Simulation summary

Within HSE06 hybrid DFT, an intact O2 molecule in the interstitial space of amorphous In–Ga–Zn oxide (In/Ga/Zn = 3/1/2) (at a site beside a void where it rests at charge 0 as a triplet O2 molecule, with O bonded to Zn at 2.48 Å, and O bonded to In at 2.46 Å) (remark: a learned potential made the glass; not checked against measurements, and a related check on crystals missed; one site in one model) is found to have a trap depth Ec − Et (−2/0) of 0.69 eV, a trap depth Ec − Et (−1/0) of 0.81 eV and a trap depth Ec − Et (−2/−1) of 0.57 eV.
A Ga atom (neighbours O at 1.89, 1.93, 1.94, 1.97 and 2.22 Å; nearest metal In at 2.99 Å; 2.28 Å from the defect) at interstitial H (charge +1; as a hydroxyl; nearest metals Ga at 2.3 Å, In at 2.5 Å, In at 2.5 Å, Ga at 2.7 Å and Ga at 2.9 Å) in amorphous InGaO_x (In/Ga = 1/2) was studied in r2SCAN meta-GGA (remark: not checked against measurements; a learned potential made the glass; without the cell's charged background, about 0.2 eV higher per unit of positive charge; with the core hole its sign may differ), where its initial-state chemical shift of the Ga 1s binding energy from its mean in the defect-free film equals 0.44 eV and its Ga 1s binding energy shift in the initial-state approximation, relative to the same atom without the defect equals 0.58 eV.